compound & case & theory & remark & In 1s binding energy shift without final-state effects, relative to the In average in the defect-free film [eV] & In 1s binding energy shift in the initial-state approximation, relative to the same atom without the defect [eV] \\
\hline
amorphous In-Ga oxide (In:Ga = 2:1) & In atom (bonded to 5 O and 1 H; to 6 O without the defect; 1.84 Å from the defect) at an O vacancy holding one H (charge -1; as H on metal; the missing O was bonded to 2 In and 1 Ga; nearest metals Ga at 1.6 Å, In at 1.9 Å, In at 2.4 Å, In at 3.1 Å and Ga at 3.1 Å) & DFT (r2SCAN) & not checked against measurements; a learned potential made the glass; metals trap two of the electrons, and in HSE06 such forms are almost never as stable as charge +1; without the cell's charged background, about 0.2 eV higher per unit of positive charge; with the core hole its sign may differ & 0.21 & 0.22 \\